DFT results

compound, symmetry, case, functional, remark, result
h-boron nitride, -, "B_N–B_N center, experimental lattice constants, q = -2", r2SCAN, "such values missed their lab check, which had only other elements", "mean initial-state B 1s binding energy shift of 2 atoms at 1.0 Å from the defect centre, relative to the pristine crystal -5.81 eV; B 1s XPS binding energy shift from the pristine host (initial-state approximation, one atom 1.3 Å away from the defect center) -3.31 eV; mean initial-state B 1s binding energy shift of 2 atoms at 2.0 Å from the defect centre, relative to the pristine crystal -3.71 eV; mean initial-state B 1s binding energy shift of 2 atoms at 2.5 Å from the defect centre, relative to the pristine crystal -2.70 eV; B 1s XPS binding energy shift from the pristine host (initial-state approximation, one atom 3.2 Å away from the defect center) -1.25 eV"
2H-WS2, P63/mmc, "C on S's site next to C on S's site, 2H polytype, at the measured lattice, charge -1, D3h symmetry, local vibrational mode: the 5th highest of 5, mostly of atoms other than the defect's C and C, in a phonon gap", r2SCAN, "its lab check passed, but had no case like this", harmonic vibrational wavenumber 203 cm^-1; harmonic frequency with both ¹²C atoms of the defect replaced by ¹³C 202 cm^-1
adsorbate-free Co(0001), -, "Hf atom (bonded to 10 C and 2 Cl, and to 2 Co of the surface) of intact adsorbed HfCp2Cl2, coverage = 1.19/nm2", PBEsol ΔSCF on r2SCAN+rVV10 geometries, not checked against measurements; less sure for a transition metal in a compound, "core-level Hf 4f7/2 binding-energy shift (relative to Hf bonded to 2 Cl and 10 C in gaseous HfCp2Cl2, after adding the adsorbate-free surface's work function) -0.66 eV"
amorphous In-Ga-Zn-O (In:Ga:Zn = 1:3:2), -, "O atom (bonded to 1 Ga and 3 Zn; 3.48 Å from the defect) at an O vacancy holding one H (charge +1; as H on metal; the missing O was bonded to 2 Ga and 1 Zn; nearest metals Ga at 1.8 Å, Zn at 2.0 Å, Ga at 2.8 Å, Zn at 3.3 Å and Ga at 3.5 Å)", HSE06 on r2SCAN geometries, such values missed their lab check; a learned potential made the glass; includes a lasting rearrangement of the glass, ¹⁷O quadrupole coupling C_Q (eQV_zz/h) 4.46 MHz
reaction Cu(P(CH3)3)(acac)* → Cu(acac)* + P(CH3)3* on Al-terminated θ-CuAl2(001) precovered with 16.4 H per nm², -, "1.83 nm² cell, acac: acetylacetonate", rev-vdW-DF2, "the saddle has no imaginary mode on a rigid slab; the surface itself rearranges; the layer rearranges into a higher form than its reference, and a lower one may exist; may include a further rebuilding of the surface", "d_TS(Cu-P), breaking bond 3.11 Å; net Bader charge of the adsorbate at the transition state -2.81 e; ZPE(TS) − ZPE(reactant state) 0.00 eV"
MgO, Fm-3m, "Ga on Mg's site next to Ga on Mg's site, charge -1, spin 1/2, about C2h symmetry, nucleus: Mg with 6 O at 2.07 to 2.12 Å, 4.23 Å from the atom with the most spin, mean of 2 alike", HSE06, this charge is never the stable one; the isotropic part lacks core polarization, smallest-magnitude principal value of the ²⁵Mg hyperfine tensor -2.28 MHz; intermediate-magnitude principal value of the ²⁵Mg hyperfine tensor -2.29 MHz; ²⁵Mg principal hyperfine coupling constant of largest magnitude -2.86 MHz
adsorbate-free Mo(110), -, "band of the C-C stretch of CH bonded to two C and two Mo (mixed with the bend of CH bonded to two C and three Mo; bend of CH bonded to two C and two Mo; one mode per cell) at the reacting site after the step Pt(MeCp)Me3 → Pt(MeCp)Me2* + Me*, in-plane cell area of 1.1 nm²", r2SCAN+rVV10, "such values missed their lab check in r2SCAN+rVV10; other bonds also changed, which the equation doesn't show; the product may have lower forms", ω_harm 881 cm^-1
a shorted capacitor of tetragonal (P4mm) BaTiO3 (001) between Ru(0001) electrodes, -, "11 cation planes thick, ending in TiO2, hcp Ru strained to fit the film, abrupt single-domain model, at the interface that the polarization points away from", r2SCAN+rVV10, not checked against measurements, density of atomic contacts across the interface between film-side O and electrode-side Ru 12.7 per nm²; shortest distance from a film oxygen atom to an electrode ruthenium atom 2.13 Å; average length of interfacial contacts between O atoms of the film and Ru atoms of the electrode 2.21 Å; density of atomic contacts across the interface between film-side Ti and electrode-side Ru 27.6 per nm²; shortest distance from a film titanium atom to an electrode ruthenium atom 2.49 Å; average length of interfacial contacts between Ti atoms of the film and Ru atoms of the electrode 3.03 Å
zinc-blende SiGe, -, "point defect Cr_Si, an ordered alloy, charge 0, spin 1, about Td symmetry, nucleus: Si with 4 Ge at 2.39 to 2.40 Å, 3.92 Å from the atom with the most spin, mean of 12 alike", HSE06, may be spin-contaminated; the isotropic part lacks core polarization, isotropic hyperfine constant a(²⁹Si) -6.79 MHz; axial spin-dipolar term b of the ²⁹Si A-tensor (A∥ = a_iso + 2b) 0.75 MHz
additional Ni atom in carbon-doped oxide (SiCOH) with one methyl per Si atom, -, "charge state 0, averaged over cells", r2SCAN, the glass is a bond-switching model, "Bader charge of Ni at the highest-energy point of the migration path 0.21 e; total magnetic moment at the transition state of migration 0.0 μ_B; NN distance of Ni (migration transition state, TS) 1.62 Å; distortion energy of the amorphous matrix at the saddle point for migration 0.59 eV"
a single Ni adatom on Ni(111) under 3% of biaxial tension, -, -, RPBE, -, "shortest distance to an Ni atom at the transition state of the lowest-barrier hop 2.27 Å; adatom z coordinate at the saddle point of the easiest hop, with the clean surface's topmost atom at z = 0 1.74 Å; Bader charge at the saddle point of the lowest-barrier hop 0.04 e; magnitude of the adatom's Hirshfeld spin moment at the transition state of the lowest-barrier hop 0.91 μ_B"
adsorbed Ti monomer at a type-B step (triangular microfacet) on Ag(111), -, -, r2SCAN+rVV10, "this method missed its lab check on barriers; the adatom is metastable, as it's lower once it enters or rearranges the surface", "hopping activation energy on the upper side of the step, on the terrace 0.004 eV; activation energy for adatom hopping along the foot of the step 0.248 eV; E_a for step descent by hopping (initial state at the upper step edge) 0.585 eV; ΔE_ES for the hopping mechanism, E_TS(descent) − E_TS(terrace) 0.581 eV; interlayer diffusion barrier by the exchange (push-out) mechanism, from the upper step edge 0.060 eV; Ehrlich-Schwoebel (ES) barrier, exchange mechanism, as descent saddle minus terrace saddle 0.056 eV"
TiSi2, Cmcm, "free-standing 0.8 nm thick (110) film, 14 atomic layers, both faces Si-terminated and cut 0.40 Å above the next Si layer, 300 K, current along [001]", RPBE on rescaled r2SCAN geometries, not checked against measurements, ballistic conductance per unit width at E − E_F = -0.2 eV 5.70 G₀/nm; ballistic conductance per unit width at E − E_F = -0.1 eV 5.23 G₀/nm; ballistic conductance per unit width at E − E_F = +0.1 eV 4.13 G₀/nm; ballistic conductance per unit width at E − E_F = +0.2 eV 3.42 G₀/nm
amorphous InGaO_x (In/Ga = 1/5), -, "Ga atom (bonded to 4 O and 1 H; to 4 O without the defect; 1.82 Å from the defect) at an O vacancy with two H 3.9 and 4.1 Å away (charge 0; as two H on metals; the missing O was bonded to 3 Ga; the metals nearest to the vacant site are Ga at 2.1 Å, Ga at 2.1 Å, Ga at 2.8 Å, Ga at 2.9 Å and Ga at 2.9 Å)", r2SCAN, not checked against measurements; a learned potential made the glass; includes a lasting rearrangement of the glass; with the core hole its sign may differ, initial-state chemical shift of the Ga 1s binding energy from its mean in the defect-free film 0.09 eV; initial-state chemical shift of the Ga 1s XPS binding energy from the same atom's defect-free value -0.29 eV
Ag at the coincidence interface of Ir(111) with β-Si3N4(0001), -, "substituting on the most compressed Ir site, one solute atom per 1.60 nm², matched at 25:3 surface cells, rotated by 30°, Si3N4 strained by 3.2% and 3.2%", r2SCAN, "not checked against measurements; an idealized interface, with no sites tried inside the Si3N4", energy change on moving the solute from a substitutional site in bulk Ir to the segregation site -0.04 eV
non-polar orthorhombic (Pbcn) HfO2 with S on 1.56% of the anion sites, -, unstrained Hf32O63S supercell, LDA, not checked against measurements, "shortest edge length of the pseudo-cubic unit cell 4.903 Å; pseudocubic lattice parameter b_pc, with a_pc ≤ b_pc ≤ c_pc 5.157 Å; longest edge of the pseudocubic cell 5.650 Å"
zinc(II) oxide, -, "point defect Re_Zn, charge +3, spin 1, about C3v symmetry, nucleus: Zn with 4 O at 1.90 to 2.23 Å, 3.11 Å from the atom with the most spin, mean of 3 alike", HSE06, the isotropic part lacks core polarization, ⁶⁷Zn Fermi contact parameter a 9.97 MHz; axial hyperfine parameter b(⁶⁷Zn) (where A∥ = a + 2b) 0.34 MHz
a single Zn adatom at an A step (with a square microfacet) of Re(0001), -, -, transition-state theory on PBEsol with r2SCAN+rVV10's prefactor, "the same calculation in r2SCAN+rVV10 missed its lab check on barriers; the prefactor is assumed, and may be tenfold off", single-path rate of adatom descent at the step via atomic exchange at 25 °C 0.0039 s⁻¹; single-path rate of adatom descent at the step via atomic exchange at 100 °C 3.5 s⁻¹; single-path rate of adatom descent at the step via atomic exchange at 250 °C 8300 s⁻¹; single-path rate of adatom descent at the step via atomic exchange at 400 °C 610000 s⁻¹
interfacial Si at coincident Ir(111)/TiN(001), -, "solute occupying the most compressed Ir site, one per 1.02 nm², surface cells matched 16:11, rotated by 4.3°, TiN strained 3.6% and 0.3%", r2SCAN, "not checked against measurements; an idealized interface, with no sites tried inside the TiN", energy change on moving the solute from a substitutional site in bulk Ir to the segregation site -0.23 eV
amorphous In-Ga oxide (In:Ga = 1:2), -, "108 O atoms, defect-free, quenched sample 6", r2SCAN, such values missed their lab check; a learned potential made the glass, mean absolute ¹⁷O NQCC (C_Q) over all O nuclei 4.66 MHz; mean oxygen-17 quadrupolar coupling magnitude C_Q for the 84 atoms with 3 metal nearest neighbours 5.12 MHz; mean oxygen-17 quadrupolar coupling magnitude C_Q for the 22 atoms with 4 metal nearest neighbours 2.78 MHz
c(4×4)β reconstruction of clean AlAs(001), -, "reaction P2(g) → P2* (adsorption of a growth species), in-plane supercell area of 1.28 nm²", rev-vdW-DF2//r2SCAN+rVV10, not checked against measurements; a bond of the slab itself opens, "adsorption energy, negative values indicate binding -0.72 eV"
"octafluorocyclobutane adsorbed on chlorinated monoclinic HfO2(-111), with 2.3 terminal Cl and 6.9 bridging Cl per nm²", -, "adsorbed without dissociation, 0.76/nm²", HSE06-D3//r2SCAN+rVV10, not checked against measurements, adsorption energy (negative if bound) -0.32 eV
Zn3MgSe4, P-43m, "point defect Re_Zn, ordered alloy", r2SCAN, -, "shortest Re–Se separation, defect charge +3 2.37 Å; Δr(Re) from the lattice site, q = +3 0.02 Å; shortest Re–Se separation, defect charge +2 2.40 Å; Δr(Re) from the lattice site, q = +2 0.02 Å; shortest Re–Se separation, defect charge 0 2.45 Å; Δr(Re) from the lattice site, q = 0 0.11 Å"
substitutional Be on the Ta site in amorphous Ta4N5, -, averaged over sites, r2SCAN, not checked against measurements; a learned potential made the glass, "formation energy of the substitutional atom, bulk Be and Ta references 0.40 eV"
"dimerized Si(100) (2×1) with a monolayer of H, one on each dimer atom", -, "Cu atom (in C5H7CuO2; bonded to 2 O, and to 2 Si of the surface) of the adsorbed product of the step Si-H* + Cu(acac)2 → Si-Cu(acac)* + Hacac, coverage = 0.85/nm2", r2SCAN+rVV10, the product may have lower forms, minimum bond distance r_min(Cu–O) 1.92 Å; longest Cu–O bond length 1.93 Å; d_min(Cu_ads–Si_surf) 2.20 Å; longest Cu–Si(surf) bond length 2.47 Å; vertical distance above the highest heavy atom of the adsorbate-free surface 1.0 Å
diffusive transport of ruthenium along the Σ3[1-10](112) symmetric tilt GB in rhodium (fcc), -, -, RPBE, the same calculation in r2SCAN missed its lab check; not relaxed in its magnetic state, "segregation energy from the Rh lattice interior, most stable bulk site as reference (negative = stable segregation) -0.02 eV"
PZT 50/50, R3m, point defect Ir_Ti, HSE06, -, "shortest Ir–O separation, defect charge +1 1.84 Å; Δr(Ir) from the lattice site, q = +1 0.16 Å; shortest Ir–O separation, defect charge 0 1.98 Å; Δr(Ir) from the lattice site, q = 0 0.15 Å; shortest Ir–O separation, defect charge -1 2.03 Å; Δr(Ir) from the lattice site, q = -1 0.16 Å"
"SiC (4H polytype, (000-1) surface, each top C singly H-terminated)", -, "etch step (*Si)3CH + NF2(g) → (*Si)3C• + NHF2(g) (NF2• taking H), simulation cell of 0.98 nm²", r2SCAN+rVV10, this method missed its lab check on barriers; on the hexagonally stacked one of this polytype's two terraces; semilocal DFT tends to lower or remove radicals' barriers; the product is barely a minimum, transition-state energy relative to the adsorbed products 0.01 eV
polar orthorhombic (Pca21) ZrO2 with La on 6.25% of the cation sites and compensating vacancies on 1.56% of the O sites, -, "(001) film under +2% biaxial strain, one quasirandom Zr30La2O63 supercell, lowest of the unconstrained polarization-reversal paths found, 32 f.u. reversed", PBEsol, not checked against measurements, polarisation switching barrier 31.0 meV per formula unit
amorphous In-Ga-Zn-O (In:Ga:Zn = 1:1:2), -, "O atom (bonded to 2 In, 1 Ga and 1 Zn; 3.65 Å from the defect) at interstitial H (charge -1; as H on metal; nearest metals Ga at 1.6 Å, In at 2.2 Å, Zn at 2.6 Å, Zn at 2.7 Å and Ga at 3.6 Å)", LAK on r2SCAN geometries, such values missed their lab check; a learned potential made the glass; usually not the lowest form at this charge; includes a lasting rearrangement of the glass, ¹⁷O quadrupole coupling C_Q (eQV_zz/h) 2.70 MHz
HfZrO4, Pc, "C on O's site next to Ga on Hf's site, polar orthorhombic phase, Hf and Zr in alternate (001) planes, charge +3, at a 3-fold site of O, C1 symmetry, local vibrational mode: the 2nd highest of 4", r2SCAN, "its lab check passed, but had no case like this; the structure may be metastable in r2SCAN", "harmonic vibrational wavenumber 936 cm^-1; harmonic frequency with ¹³C substituted for ¹²C at the defect C atom 913 cm^-1; ω_harm (¹⁶O→¹⁸O, one O at 1.40 Å from defect C) 927 cm^-1"
a-HfO2/a-InGaZnO4 stack, -, "O atom (bonded to 1 H at 0.97 Å, 2 Zn at 1.96 to 2.05 Å and 1 Ga at 2.09 Å; bonded to the added H; 1.1 Å into the amorphous InGaZnO4 from the interface) at interstitial H (charge +1; 1.0 Å into the amorphous InGaZnO4 from the interface) in a stack", PBEsol ΔSCF on HSE06 geometries, atoms' shifts narrowly missed their lab check; one small model of the interface, "core-level shift (CLS) of O 1s from its mean binding energy inside the pristine (defect-free) amorphous InGaZnO4 1.77 eV; O 1s core-level shift in the initial-state approximation, relative to the average for atoms inside the amorphous InGaZnO4 in the absence of the defect 1.01 eV; final-state shift ΔE_FS(O 1s) vs. the mean line inside a-InGaZnO4 without the defect 0.76 eV"